DFT results

Crystal	Symmetry	System	Method	Remark	Formation enthalpy [eV atom⁻¹]
Pb2Hf7O16	R-3	-	GGA-PBEsol	-	-3.27
AgLiCdSiS4	I-4	-	HSE	-	-0.82
In2PAs	P-3m1	P-3m1 order with 12% unlike pairs	r²SCAN	-	-0.06
Zr5Au3	P4/mmm	-	rev-vdW-DF2	-	-0.46
PbMg2S3	P3m1	-	GGA-PBEsol	-	-1.01
Cu2InSn	Pmc2_1	-	PET-OMat-S (machine-learned potential)	-	0.02
Ta2W3	I4/mmm	-	GGA-PBEsol	-	-0.11
TiPtSe4	P-3m1	-	r2SCAN+D3(BJ)	-	-0.86
Ta6FeC3S6	C2/m	-	HSE	doubtful: it includes the strain energy of another functional's geometry	-0.94
CaSn2S3	I4/mmm	-	r²SCAN	-	-1.07
ScAsTe	P4/nmm	-	PET-OMAD-S (machine-learned potential)	-	-1.05
KScTe2	R-3m	-	DFT-LDA	-	-1.34
TaTi4W5	P4/mmm	-	optPBE-vdW	-	0.04
PbNi2F6	P-31m	-	r²SCAN	-	-2.36
Y2Pt4PbGa	P-31m	-	r²SCAN	-	-1.01
HfAuB4	P6/mmm	-	MACE-MPA-0 (machine-learned potential)	-	-0.16
TiPtAl	P6_3/mmc	-	r²SCAN	-	-0.99
CaBi2NbO6	R3	-	MS2	doubtful: it includes the strain energy of another functional's geometry	-2.05
Sr2ScRuO6	P4/mmm	-	GGA-PBEsol	-	-2.48
SrScIr2Ga2	P-3m1	-	r2SCAN+rVV10	-	-0.76
HfTeSe4	C2/m	-	DFT-LDA	-	-0.66
Sr3BiO6	R-3	-	r2SCAN+D3(BJ)	doubtful: it includes the strain energy of another functional's geometry	-2.24
Ti4AgAl5	P4/mmm	-	HSE	doubtful: it includes the strain energy of another functional's geometry	-0.40
TaW4MoP6	P3m1	-	r2SCAN-L	doubtful: it includes the strain energy of another functional's geometry	0.11